Simulation summary

## amorphous Si$_{23.9}$B$_{5.7}$Mg$_{4.3}$Ge$_{1.8}$O$_{64.3}$
r2SCAN with HSE06's shift results
remark: a learned potential made the glass
calculated band gap energy by the Tauc method: 6.13 eV
refractive index at a wavelength of 633 nm: 1.501

## amorphous Ta68Ga23Ba9 oxide
r2SCAN with HSE06's shift results
remark: a learned potential made the glass
calculated band gap energy by the Tauc method: 4.77 eV
refractive index at a wavelength of 633 nm: 1.986